Calculated properties

| Formula | Symmetry | Case | Theory | Result |
|---|---|---|---|---|
| IrBi2 | P21/c | (010) surface | r2SCAN+rVV10 | work function 4.40 eV |
| CdGeRb₂Se₄ | I4̄2m | - | DFT-HSE06 | computed band gap 2.80 eV |
| YSc2N3 | P-3m1 | - | DFT-r2SCAN | bulk modulus 195 GPa |
| Ba8SrAg6 | R-3 | - | DFT-r2SCAN | formation energy -0.22 eV per atom |
| BO₃Y | Cmcm | - | DFT-HSE06 | computed band gap 7.11 eV |
| Rh₃₁Zn | Pm3̄m | - | DFT-r2SCAN | volume 13.7 Å³ per atom |
| Al₂O₄Ra | P6₃22 | - | r2SCAN+rVV10 | shear modulus 49 GPa; Young's modulus 125 GPa |
| In₃NbRh₄ | Im3̄m | (110) slab, sites: 1 | RPA, on RPBE's structures | adsorption energy of O in the RPA -1.18 eV; adsorption energy of OH in the RPA -1.18 eV; adsorption energy of O less that of OH in the RPA 0.00 eV |
| (N3S4)(NO3) | P21/c | - | r2SCAN+rVV10 | bulk modulus 16 GPa |
| GeHfOs | P6̄2m | - | DFT-r2SCAN | magnetic moment 0.00 μB per atom |
| BiGeTe₃ | R3̄ | - | r2SCAN+D4 | formation energy -0.20 eV per atom |
| ordered PbTe₀.₅Se₀.₅ | R3̄m | - | r2SCAN+rVV10 | formation energy -0.57 eV per atom |